Calculated properties

With Tersoff (force field), we obtain for GeSi$_{13}$ (Cm) ([010] axis strained by +1.6%, remaining dimensions unchanged) a strain energy of 2.793 meV per atom and a uniaxial stress σ (positive in tension) of 2.756 GPa.
With DFT-PBEsol, we obtain for Hf$_{3}$Zr$_{3}$PdSb$_{2}$ (P-62m) (ε$_{biax}$ = +1.5% in the (0001) plane) (remark: doubtful) a strain energy of 6.732 meV per atom.
With DFT-PBEsol, we obtain for MgCd$_{2}$Hg$_{2}$Te$_{5}$ (I-4m2) (ε_[001] = +1%, uniaxial) a strain energy of 0.230 meV per atom and a uniaxial stress σ (positive in tension) of 0.224 GPa.
Calculations on Si3As4 (P-43m) (-4.5% uniaxial strain along [111]) with BLYP yield a strain energy of 15.17 meV per atom and a uniaxial stress σ (positive in tension) of -4.469 GPa.
Calculations on TaVAl6 (Cmmm) (+2% biaxial strain in the (010) plane) with PET-OMat-S (machine-learned potential) yield a strain energy of 11.15 meV per atom and an average in-plane stress (tensile positive) of 5.588 GPa.
With PET-MAD-S 1.6+D3(BJ) (machine-learned potential), we obtain for Ga$_{4}$Al$_{4}$TeSe$_{7}$ (P3m1) (under biaxial strain of +1.5% in the (0001) plane, other dimensions fixed) a strain energy of 4.187 meV per atom and an average in-plane stress (tensile positive) of 1.713 GPa.
Calculations on Ca2AuCu4As3 (P-4m2) (-1.2% biaxial strain in the (001) plane) with PET-OMAD-S (machine-learned potential) yield a strain energy of 1.495 meV per atom and an average in-plane stress (tensile positive) of -1.193 GPa.
With MACE-MPA-0 (machine-learned potential), we obtain for Ta$_{5}$Ru (C2/m) (ε$_{biax}$ = -1.5% in the (001) plane) a strain energy of 9.573 meV per atom and an average in-plane stress (tensile positive) of -6.018 GPa.